Simulation summary

dried amorphous SiO2, with strained, exposed Si and 1.4 free OH per nm², reaction O-H* + HfCl4 → O-HfCl3* + HCl (first ligand exchange), 1.45 nm² cell / r²SCAN+rVV10 (remark: one patch of a glass that a learned potential made) / Bader charge of the reacting O atom at the transition state -1.47 e / Bader charge of the reacting H atom at the transition state 0.48 e / Bader charge of the reacting Hf atom at the transition state 2.48 e / Bader charge of the reacting Cl atom at the transition state -0.53 e